Calculated properties

Task: estimate the r2SCAN result for the (51-2) surface of CdZn4O5 in Cc.
Answer: γ_surf 1.06 J m⁻²

Q: What does r2SCAN+rVV10 give for the (10-14) surface of (SF6)(SeF6)7 in R-3?
A: The γ_surf is 0.11 J m⁻².